Computed values

r2SCAN meta-GGA gives Ni31Si12 [P321] an energy of formation of -0.47 eV per atom. In the lab, Ni31Si12 (P321) shows a formation enthalpy of -1850 kJ/mol.